Relaxed structures from a DFT study of interstitial Si near the interface of SiO2 on Si3N4

They can include metastable forms and reference structures, such as a clean host or a free molecule. Learned potentials proposed many of the starting structures, and made any amorphous part.

A periodic cell (H11N81O75Si98, charge +2), relaxed in HSE06:
265
Lattice="11.3 0 0 0 11.3 0 0.0291 0.0511 25.4063" pbc="T T T"
O 6.308 10.139 0.131
Si 6.882 8.622 0.229
N 1.797 6.45 0.339
Si 3.234 9.72 0.298
O 10.502 10.585 0.346
O 9.034 5.867 0.409
N 10.732 7.869 0.453
Si 9.653 2.247 0.696
O 4.999 5.922 0.803
N 4.209 8.359 0.796
O 11.11 2.94 0.915
N 1.693 9.264 0.871
Si 1.179 2.024 1.079
Si 6.129 4.805 1.103
N 3.785 11.143 1.082
N 8.323 3.098 1.294
Si 5.52 10.914 1.274
Si 3.494 3.835 1.355
Si 10.024 6.625 1.434
N 6.281 1.038 1.622
O 2.559 2.561 1.738
N 5.102 3.519 1.748
N 6.64 7.971 1.822
N 9.281 0.881 1.852
Si 10.629 11.135 1.898
N 11.222 5.527 2.026
Si 1.541 6.143 1.968
Si 7.789 1.6 2.075
N 0.677 0.9 2.24
N 2.738 4.988 2.349
N 7.115 5.293 2.447
Si 5.042 8.424 2.355
Si 1.317 9.21 2.568
Si 5.537 2.157 2.724
Si 8.044 3.902 2.79
N 5.209 10.061 2.793
N 9.153 7.127 2.919
H 10.293 9.061 2.936
N 11 9.786 2.879
Si 3.764 11.027 2.877
Si 7.399 6.938 2.955
N 1.482 7.563 3.066
N 7.094 2.55 3.41
Si 10.978 4.658 3.476
H 3.641 6.886 3.458
N 2.385 10.205 3.525
N 4.317 1.276 3.633
N 9.483 3.897 3.743
N 4.397 7.515 3.679
Si 0.696 1.733 3.832
N 0.867 3.461 3.758
Si 2.373 4.267 3.846
H 9.709 1.882 4.1
N 10.461 1.334 4.484
Si 9.648 6.76 4.559
N 6.819 7.412 4.587
N 2.387 5.694 4.73
N 11.15 6.039 4.667
Si 1.33 6.954 4.704
N 1.956 1.186 4.896
N 3.433 3.567 4.996
Si 3.518 1.903 5.069
H 7.437 2.474 5.146
Si 5.23 7.267 5.148
Si 1.877 10.768 5.092
N 8.44 5.601 5.165
Si 9.021 4.053 5.44
N 0.33 10.506 5.739
Si 10.281 0.383 5.826
N 8.054 2.737 5.93
Si 7.772 6.902 5.936
N 9.253 7.837 5.874
Si 3.283 5.032 5.953
N 4.817 5.755 6.037
N 1.841 7.742 6.191
H 10.893 4.953 6.325
N 3.016 10.209 6.286
H 5.541 10.741 6.283
N 8.928 10.741 6.318
N 5.046 8.355 6.545
N 10.2 4.272 6.617
N 4.161 1.582 6.658
Si 3.328 8.576 6.774
Si 9.298 9.143 6.917
Si 4.296 11.179 6.901
N 10.704 0.915 7.388
N 2.245 5.208 7.381
Si 5.756 5.355 7.421
N 6.971 6.632 7.413
Si 0.365 10.74 7.438
Si 7.408 2.556 7.487
N 6.013 3.627 7.56
Si 1.799 6.846 7.717
Si 6.304 8.219 7.839
N 7.691 9.232 7.789
Si 7.987 10.961 7.769
N 6.784 0.913 7.862
Si 4.641 2.63 8.002
N 10.762 9.381 7.995
Si 10.198 3.859 8.228
N 3.133 7.747 8.302
N 1.561 0.318 8.355
N 0.518 3.211 8.359
Si 0.414 1.564 8.545
N 8.818 2.836 8.505
Si 1.907 4.104 8.631
N 4.242 10.906 8.629
N 3.217 3.101 8.875
N 4.882 5.603 8.867
N 0.567 7.05 8.944
Si 5.654 0.47 9.168
Si 0.263 8.697 9.317
N 8.792 11.293 9.277
Si 4.259 7.089 9.409
Si 2.685 10.972 9.443
N 10.15 4.955 9.543
N 5.563 8.231 9.46
N 5.194 2.007 9.601
H 5.312 5.09 9.627
Si 9.187 1.646 9.655
H 9.23 5.229 9.855
N 1.755 9.579 9.936
N 10.88 1.493 10.109
N 1.626 4.902 10.147
Si 0.174 5.834 10.15
N 6.334 10.762 10.343
Si 3.729 2.409 10.369
Si 7.9 11.287 10.718
N 2.917 0.89 10.789
Si 5.765 9.233 10.82
N 10.851 8.854 10.896
N 8.118 1.712 11
N 3.771 6.61 11.005
H 8.712 7.247 10.954
Si 2.847 5.138 11.289
Si 1.081 9.385 11.497
Si 11.225 1.078 11.669
N 3.639 3.601 11.656
Si 9.88 7.703 11.719
N 11.059 6.398 11.769
O 6.914 8.844 11.934
N 4.344 9.264 11.917
N 0.815 10.959 12.149
Si 2.223 0.604 12.31
Si 3.638 7.722 12.295
N 8.458 10.963 12.351
N 1.935 8.192 12.48
Si 8.567 1.403 12.596
O 1.263 1.922 12.725
N 10.176 1.909 12.724
O 2.148 5.602 12.699
O 5.592 4.777 12.922
Si 1.022 6.755 12.862
Si 7.263 9.993 13.052
Si 4.396 3.698 13.228
N 5.887 11.086 13.187
N 9.449 8.351 13.267
Si 4.419 10.283 13.306
O 3.197 0.048 13.46
H 10.057 9.121 13.524
O 5.007 2.293 13.749
N 4.669 7.174 13.697
O 7.597 1.846 13.816
O 7.449 6.761 13.831
Si 11.303 2.434 13.861
Si 5.99 6.025 13.872
Si 6.135 1.213 14.111
O 0.642 3.86 14.227
O 3.362 4.153 14.431
O 0.583 6.967 14.419
Si 8.333 7.965 14.511
N 7.281 9.378 14.673
O 1.598 9.441 15.104
N 4.364 9.63 15.108
O 10.677 1.766 15.158
Si 1.973 3.833 15.215
Si 4.344 7.803 15.246
O 6.114 5.258 15.298
Si 1.379 7.852 15.507
O 6.063 0.524 15.596
O 2.092 2.239 15.569
O 2.894 7.305 15.676
Si 6.099 10.174 15.695
O 9.128 7.733 15.895
Si 2.716 10.243 16.007
O 5.419 7.386 16.383
O 1.53 4.727 16.497
Si 2.049 1.083 16.714
Si 6.23 5.99 16.733
Si 10.619 1.733 16.776
O 10.258 5.579 16.905
O 0.739 7.775 16.975
O 0.516 0.689 17.111
O 9.121 1.354 17.179
Si 9.234 6.786 17.228
O 7.698 6.265 17.326
O 6.155 9.824 17.251
O 10.987 3.146 17.42
Si 0.179 4.677 17.469
O 2.525 9.604 17.497
O 5.554 4.98 17.746
O 2.717 1.688 18.028
Si 1.346 8.698 18.195
O 7.574 3.172 18.448
O 7.046 0.584 18.539
Si 8.213 1.669 18.491
O 5.07 2.651 18.524
O 9.672 7.495 18.618
Si 5.992 10.693 18.628
O 4.53 0.052 18.693
Si 6.116 3.84 18.75
O 0.037 9.478 18.751
Si 4.011 1.55 18.976
O 0.462 5.083 18.988
O 2.096 7.85 19.305
Si 10.089 8.774 19.555
O 9.165 1.408 19.747
O 8.697 9.557 19.77
O 6.176 9.775 19.931
O 6.099 4.583 20.173
O 3.969 6.323 20.312
O 3.694 1.823 20.512
O 1.812 3.625 20.642
Si 0.72 4.814 20.575
Si 2.616 7.149 20.664
Si 7.497 9.741 20.875
Si 5.034 5.382 21.109
O 10.666 8.647 21.07
O 1.423 6.16 21.154
Si 9.056 0.893 21.282
O 10.638 4.412 21.346
Si 3.105 3.027 21.41
O 7.76 11.219 21.522
O 10.341 11.279 21.603
O 4.164 4.194 21.783
O 2.962 8.276 21.773
O 7.337 8.562 21.963
O 8.992 2.289 22.091
O 5.877 6.323 22.089
Si 10.929 9.875 22.142
O 1.217 10.156 22.296
Si 10.047 3.443 22.543
O 2.653 2.34 22.771
Si 6.872 7.3 22.905
Si 2.255 9.113 22.961
O 11.307 2.605 23.077
O 8.173 6.44 23.337
O 10.209 9.437 23.511
Si 1.459 2.873 23.693
O 1.516 4.55 23.722
O 9.325 4.234 23.756
O 1.295 8.109 23.798
O 3.695 6.494 24.005
O 3.258 9.781 24.051
N 6.136 7.759 24.383
Si 8.363 5.31 24.491
Si 2.551 5.468 24.59
H 9.539 1.775 24.749
O 1.593 1.859 24.946
O 6.93 4.757 25.05
Si 4.72 7.147 25.125
Si 9.978 9.264 25.098
O 3.365 4.211 25.211
O 8.452 8.885 25.322
Si 1.085 7.977 25.389

A periodic cell (H11N81O75Si98, charge +1, net moment 1 μB), relaxed in HSE06:
265
Lattice="11.3 0 0 0 11.3 0 0.0291 0.0511 25.4063" pbc="T T T"
O 6.278 10.127 0.124
Si 6.837 8.605 0.242
N 1.772 6.45 0.345
Si 3.193 9.718 0.294
O 9.026 5.854 0.362
O 10.468 10.574 0.361
N 10.7 7.86 0.459
Si 9.636 2.243 0.716
O 4.971 5.9 0.8
N 4.166 8.354 0.804
N 1.658 9.259 0.876
O 11.086 2.942 0.96
Si 1.151 2.013 1.097
Si 6.117 4.79 1.088
N 3.764 11.135 1.075
N 8.296 3.089 1.295
Si 3.476 3.825 1.345
Si 5.497 10.904 1.271
Si 10.001 6.599 1.415
N 6.265 1.026 1.622
O 2.549 2.542 1.717
N 5.086 3.504 1.733
N 6.6 7.951 1.826
N 9.264 0.875 1.86
Si 10.611 11.125 1.914
N 11.203 5.508 2.017
Si 1.521 6.131 1.974
Si 7.769 1.591 2.083
N 0.671 0.878 2.247
N 2.716 4.968 2.346
N 7.104 5.28 2.43
Si 5.01 8.413 2.367
Si 1.298 9.196 2.576
Si 5.518 2.148 2.724
Si 8.029 3.891 2.799
N 5.19 10.052 2.788
Si 7.384 6.922 2.947
N 9.138 7.109 2.889
H 10.272 9.04 2.932
N 10.978 9.766 2.879
Si 3.748 11.02 2.875
N 1.477 7.548 3.072
N 7.072 2.542 3.415
Si 10.975 4.629 3.469
H 3.62 6.878 3.482
N 2.377 10.189 3.514
N 4.305 1.263 3.632
N 9.482 3.862 3.739
N 4.389 7.495 3.692
Si 0.706 1.709 3.843
N 0.87 3.438 3.759
Si 2.375 4.247 3.855
H 9.725 1.898 4.1
N 10.46 1.311 4.458
Si 9.652 6.739 4.524
N 11.158 6.02 4.647
N 6.822 7.395 4.569
N 2.408 5.677 4.733
Si 1.345 6.934 4.716
N 1.964 1.16 4.908
N 3.434 3.539 4.998
Si 3.53 1.874 5.097
N 8.437 5.579 5.11
Si 5.245 7.224 5.149
Si 1.897 10.737 5.094
H 7.421 2.468 5.197
Si 9.022 4.042 5.447
N 0.331 10.446 5.68
Si 10.284 0.34 5.784
N 9.261 7.812 5.833
Si 7.786 6.874 5.908
N 8.063 2.73 5.956
Si 3.316 5.01 5.952
N 4.872 5.69 6.016
N 1.872 7.728 6.195
N 3.082 10.178 6.241
H 10.84 5.031 6.336
N 8.926 10.717 6.283
H 5.573 10.683 6.443
N 5.078 8.301 6.541
N 10.174 4.328 6.634
N 4.197 1.554 6.675
Si 3.369 8.556 6.773
Si 9.299 9.116 6.88
Si 4.298 11.157 6.97
N 10.735 0.887 7.323
N 2.297 5.215 7.368
Si 5.799 5.307 7.425
N 7.012 6.586 7.388
Si 0.365 10.682 7.379
Si 7.475 2.523 7.545
N 6.071 3.58 7.646
Si 1.848 6.839 7.726
Si 6.348 8.169 7.827
N 7.716 9.197 7.752
Si 8.002 10.933 7.761
N 6.811 0.904 7.922
N 10.764 9.328 7.946
N 1.643 0.26 8.143
Si 4.689 2.579 8.062
Si 10.256 3.839 8.223
N 0.589 3.204 8.252
N 3.177 7.748 8.313
Si 0.541 1.544 8.394
N 8.931 2.764 8.503
Si 1.962 4.102 8.605
N 4.232 10.887 8.707
N 3.268 3.117 8.848
N 4.914 5.588 8.845
N 0.606 7.008 8.934
Si 5.684 0.415 9.235
N 8.898 11.229 9.204
Si 0.248 8.655 9.285
Si 4.317 7.074 9.41
N 5.656 8.185 9.445
Si 2.615 11.023 9.422
Si 9.43 1.527 9.582
N 10.225 4.907 9.563
H 5.298 5.045 9.609
N 5.109 1.906 9.697
N 1.7 9.613 9.865
N 11.111 1.343 9.971
H 9.343 4.965 10.049
N 1.698 4.863 10.139
Si 0.247 5.791 10.167
N 6.507 10.711 10.308
Si 3.585 2.358 10.382
N 2.432 1.052 10.679
Si 8.091 11.256 10.697
Si 5.953 9.172 10.81
N 10.903 8.756 10.88
N 8.5 1.652 11.007
N 3.84 6.564 10.995
H 8.793 7.11 11.024
Si 0.696 0.951 11.347
Si 2.918 5.096 11.301
Si 1.161 9.288 11.442
N 3.708 3.567 11.653
Si 9.968 7.607 11.748
N 11.172 6.336 11.794
O 7.14 8.819 11.908
N 4.569 9.178 11.874
Si 3.788 7.691 12.28
N 0.909 10.754 12.275
N 8.786 10.841 12.251
N 2.065 8.15 12.425
Si 9.14 1.251 12.519
N 10.884 1.677 12.637
O 2.204 5.526 12.713
O 5.763 4.821 12.796
Si 1.144 6.73 12.873
Si 7.538 9.993 13.006
N 6.17 11.123 13.03
Si 4.631 3.68 13.136
N 9.633 8.212 13.322
Si 4.741 10.219 13.259
O 3.334 11.004 13.398
H 10.186 9.041 13.508
O 5.399 2.34 13.635
O 8.075 1.732 13.685
N 4.667 7.079 13.711
Si 1.777 10.739 13.698
Si 6.048 6.019 13.852
O 7.477 6.816 13.894
Si 6.536 1.226 13.954
Si 0.258 2.06 14.123
O 1.078 3.431 14.248
O 3.629 4.18 14.354
O 0.79 7.012 14.438
O 1.501 0.912 14.49
Si 8.457 7.963 14.546
N 7.662 9.494 14.66
O 1.362 9.636 14.796
N 4.945 9.56 14.849
Si 2.296 3.906 15.243
O 6.161 5.174 15.242
Si 4.523 7.952 15.196
O 10.482 1.81 15.261
Si 1.466 8.115 15.423
O 6.429 0.577 15.461
Si 6.357 10.226 15.601
O 3.01 7.801 15.706
Si 2.779 1.029 15.824
O 9.107 7.667 15.996
O 2.744 2.61 16.101
O 5.53 7.359 16.332
O 1.61 4.902 16.35
Si 6.222 5.918 16.67
Si 10.461 1.843 16.877
O 10.342 5.585 16.921
O 0.758 8.085 16.862
O 8.914 1.756 17.225
O 6.208 9.925 17.191
O 7.698 6.03 17.309
Si 9.188 6.66 17.27
O 11.197 3.174 17.351
Si 0.324 4.722 17.391
O 0.037 0.614 17.469
Si 1.619 0.377 17.711
O 5.367 5.032 17.673
O 1.966 10.146 18.018
Si 1.078 8.83 18.272
O 4.609 2.761 18.438
Si 8.006 1.806 18.55
O 4.433 0.149 18.628
O 6.937 0.637 18.585
O 7.22 3.214 18.553
Si 5.887 10.744 18.556
Si 5.751 3.872 18.719
O 9.504 7.29 18.741
O 2.248 1.409 18.781
O 10.963 9.383 18.796
O 0.613 5.061 18.935
Si 3.825 1.553 19.159
O 1.883 7.883 19.276
Si 9.823 8.617 19.637
O 9.014 1.507 19.762
O 8.453 9.431 19.785
O 5.977 9.84 19.897
O 5.764 4.585 20.153
O 3.802 6.383 20.318
Si 0.729 4.777 20.535
Si 2.442 7.202 20.635
O 3.925 1.921 20.719
O 1.858 3.626 20.69
Si 7.281 9.77 20.861
Si 4.852 5.465 21.147
O 10.453 8.571 21.14
O 10.62 4.327 21.247
O 1.299 6.169 21.158
Si 8.923 0.9 21.263
Si 3.131 3.076 21.533
O 7.608 11.25 21.477
O 10.182 11.231 21.543
O 2.817 8.325 21.741
O 4.037 4.34 21.982
O 5.789 6.388 22.049
O 7.15 8.639 22.001
O 8.929 2.266 22.127
Si 10.77 9.847 22.138
O 1.06 10.146 22.287
Si 10.006 3.429 22.494
O 2.615 2.337 22.839
Si 6.776 7.331 22.904
Si 2.135 9.138 22.958
O 11.259 2.599 23.059
O 8.093 6.471 23.301
O 10.094 9.456 23.538
Si 1.39 2.868 23.718
O 9.294 4.281 23.67
O 1.443 4.544 23.758
O 1.215 8.111 23.805
O 3.646 6.499 24.011
O 3.162 9.793 24.041
Si 8.329 5.329 24.443
N 6.079 7.749 24.403
Si 2.509 5.461 24.592
H 9.545 1.796 24.757
O 1.504 1.834 24.955
O 6.91 4.755 25.027
Si 4.669 7.136 25.141
Si 9.93 9.256 25.126
O 3.332 4.205 25.202
Si 1.049 7.973 25.399
O 8.414 8.854 25.374

A periodic cell (H11N81O75Si98), relaxed in HSE06:
265
Lattice="11.3 0 0 0 11.3 0 0.0291 0.0511 25.4063" pbc="T T T"
O 6.285 10.133 0.12
Si 6.843 8.608 0.228
N 1.777 6.455 0.342
Si 3.199 9.724 0.287
O 9.047 5.842 0.354
N 10.702 7.867 0.444
O 10.463 10.58 0.374
Si 9.638 2.244 0.727
O 4.976 5.909 0.803
N 4.177 8.36 0.797
N 1.664 9.265 0.872
O 11.089 2.946 0.953
Si 1.153 2.018 1.099
Si 6.12 4.798 1.1
N 3.772 11.139 1.07
N 8.302 3.095 1.307
Si 3.48 3.827 1.347
Si 5.505 10.911 1.27
Si 10.009 6.603 1.411
N 6.274 1.032 1.626
O 2.554 2.544 1.714
N 5.091 3.511 1.738
N 6.613 7.957 1.817
N 9.268 0.882 1.879
Si 10.615 11.131 1.928
N 11.213 5.518 2.018
Si 1.531 6.14 1.974
Si 7.775 1.599 2.1
N 0.667 0.892 2.258
N 2.72 4.971 2.342
N 7.112 5.289 2.436
Si 5.022 8.418 2.364
Si 1.311 9.206 2.579
Si 5.525 2.155 2.731
Si 8.037 3.9 2.812
N 5.198 10.058 2.783
N 9.15 7.117 2.888
H 10.285 9.042 2.938
N 10.989 9.77 2.885
Si 3.754 11.029 2.876
Si 7.397 6.934 2.95
N 1.493 7.558 3.067
N 7.077 2.552 3.426
Si 10.984 4.644 3.477
H 3.639 6.889 3.498
N 2.382 10.204 3.517
N 4.313 1.271 3.63
N 9.491 3.876 3.746
N 4.41 7.508 3.696
N 0.878 3.451 3.761
Si 0.709 1.722 3.864
Si 2.384 4.26 3.859
H 9.732 1.907 4.159
N 10.474 1.323 4.507
Si 9.668 6.76 4.533
N 11.174 6.04 4.646
N 6.842 7.409 4.569
N 2.429 5.695 4.725
Si 1.364 6.951 4.72
N 1.98 1.176 4.908
N 3.446 3.554 4.997
Si 3.544 1.889 5.102
N 8.46 5.597 5.124
Si 1.909 10.754 5.11
Si 5.266 7.244 5.162
H 7.439 2.47 5.254
Si 9.041 4.055 5.463
N 0.351 10.477 5.713
N 9.275 7.842 5.835
Si 10.305 0.372 5.858
Si 7.807 6.897 5.916
N 8.102 2.737 5.988
Si 3.33 5.03 5.955
N 4.891 5.704 6.015
N 1.892 7.747 6.191
N 3.11 10.195 6.234
H 10.866 5.038 6.355
H 5.623 10.721 6.36
N 8.957 10.736 6.359
N 10.209 4.321 6.632
N 5.107 8.321 6.554
N 4.234 1.568 6.662
Si 3.393 8.574 6.778
Si 9.328 9.128 6.918
Si 4.358 11.164 6.936
N 10.756 0.88 7.408
N 2.292 5.231 7.355
Si 5.831 5.315 7.423
N 7.033 6.606 7.39
Si 0.392 10.691 7.418
Si 7.527 2.517 7.592
N 6.114 3.59 7.64
Si 1.851 6.859 7.733
N 7.765 9.204 7.821
N 6.87 0.896 7.95
Si 6.382 8.189 7.863
Si 8.088 10.945 7.887
Si 4.716 2.602 8.049
N 10.795 9.332 7.971
N 1.653 0.256 8.197
Si 10.284 3.821 8.224
N 0.607 3.175 8.253
N 3.19 7.764 8.309
Si 0.536 1.527 8.525
N 8.989 2.737 8.543
Si 1.962 4.101 8.586
N 4.288 10.865 8.658
N 3.292 3.144 8.832
N 4.934 5.6 8.828
N 0.61 7.035 8.934
Si 5.71 0.422 9.227
Si 0.272 8.679 9.33
Si 4.329 7.08 9.408
Si 2.684 10.978 9.411
N 8.943 11.251 9.36
N 10.201 4.945 9.515
N 5.67 8.189 9.468
H 5.288 5.044 9.596
N 5.141 1.924 9.654
Si 9.441 1.578 9.764
N 1.723 9.616 9.923
H 9.388 4.835 10.102
N 1.663 4.878 10.093
Si 0.216 5.811 10.145
N 11.165 1.417 10.167
N 6.474 10.729 10.339
Si 3.632 2.362 10.356
N 2.596 0.978 10.626
Si 8.023 0.042 10.806
Si 5.929 9.188 10.846
N 10.893 8.793 10.906
N 8.265 1.762 10.992
N 3.821 6.537 10.96
H 8.754 7.181 10.979
Si 2.878 5.088 11.245
Si 1.006 1.005 11.422
Si 1.136 9.338 11.511
N 3.639 3.568 11.618
Si 9.923 7.643 11.736
N 11.108 6.346 11.763
N 4.51 9.11 11.865
O 7.122 8.908 11.953
Si 3.727 7.628 12.267
N 0.876 10.809 12.345
N 2.017 8.114 12.426
N 8.578 11.114 12.445
O 2.153 5.522 12.636
Si 8.597 1.64 12.671
O 1.092 2.028 12.71
O 5.661 4.666 12.874
Si 1.081 6.702 12.852
Si 7.398 10.102 13.079
N 5.94 11.082 13.079
N 9.776 2.643 13.151
Si 4.398 3.653 13.189
N 9.548 8.242 13.308
Si 4.576 10.12 13.273
O 3.238 10.973 13.423
H 10.111 9.057 13.53
O 7.376 1.951 13.712
O 4.816 2.2 13.746
Si 11.246 2.666 13.692
N 4.61 6.983 13.685
Si 5.992 5.923 13.849
O 7.395 6.781 13.862
Si 1.692 10.803 13.851
Si 6.03 1.182 14.047
O 0.706 3.926 14.352
O 3.447 4.301 14.38
O 0.709 6.912 14.426
Si 8.348 7.964 14.506
N 7.513 9.477 14.689
O 1.251 9.503 14.754
N 4.777 9.439 14.857
Si 2.1 3.938 15.204
Si 4.421 7.824 15.177
O 11.2 1.601 15.326
O 6.148 5.115 15.257
Si 1.388 8.02 15.404
O 6.066 0.483 15.535
Si 1.558 1.034 15.514
O 2.415 2.397 15.599
Si 6.161 10.129 15.616
O 2.917 7.634 15.694
O 9.03 7.663 15.953
O 5.457 7.29 16.32
O 1.653 4.802 16.529
Si 6.2 5.885 16.665
Si 10.502 1.798 16.88
O 10.338 5.62 16.893
O 0.726 8.025 16.877
O 8.909 1.7 17.002
Si 9.156 6.668 17.228
O 6.09 9.79 17.205
O 7.675 6.018 17.306
O 11.046 3.203 17.369
Si 0.271 4.722 17.421
Si 1.483 0.365 17.673
O 5.362 5.015 17.696
O 11.168 0.629 17.783
O 1.937 10.152 17.967
Si 1.102 8.803 18.251
O 6.961 0.547 18.427
Si 8.014 1.731 18.372
O 4.632 2.724 18.388
O 7.233 3.145 18.438
Si 5.864 10.691 18.527
O 4.429 0.11 18.642
O 2.263 1.426 18.609
Si 5.779 3.822 18.681
O 9.475 7.29 18.709
O 11.001 9.337 18.828
O 0.514 5.079 18.969
Si 3.807 1.529 19.073
O 1.958 7.89 19.256
O 9.001 1.457 19.618
Si 9.823 8.59 19.624
O 8.461 9.422 19.763
O 5.982 9.832 19.897
O 5.81 4.511 20.137
O 3.853 6.367 20.306
Si 0.714 4.804 20.549
O 3.848 1.898 20.643
Si 2.497 7.198 20.615
O 1.821 3.63 20.675
Si 7.294 9.76 20.839
Si 8.947 0.891 21.142
Si 4.894 5.415 21.115
O 1.34 6.183 21.146
O 10.42 8.545 21.148
O 10.62 4.378 21.294
O 7.633 11.252 21.424
Si 3.104 3.058 21.485
O 10.202 11.221 21.465
O 2.855 8.314 21.741
O 4.043 4.302 21.931
O 8.964 2.264 21.999
O 5.826 6.335 22.037
O 7.157 8.627 21.985
Si 10.771 9.844 22.102
O 1.068 10.12 22.245
Si 9.998 3.422 22.48
O 2.598 2.333 22.809
Si 6.787 7.315 22.889
Si 2.146 9.13 22.94
O 11.245 2.598 23.07
O 8.107 6.467 23.307
O 10.114 9.503 23.529
Si 1.387 2.865 23.709
O 9.245 4.232 23.663
O 1.45 4.542 23.756
O 1.224 8.112 23.798
O 3.654 6.494 24.007
O 3.16 9.797 24.033
Si 8.329 5.318 24.445
N 6.083 7.748 24.387
Si 2.514 5.46 24.592
H 9.537 1.787 24.772
O 1.512 1.841 24.954
O 6.909 4.761 25.038
Si 4.676 7.138 25.136
Si 9.936 9.269 25.113
O 3.341 4.208 25.203
O 8.418 8.858 25.34
Si 1.055 7.979 25.394
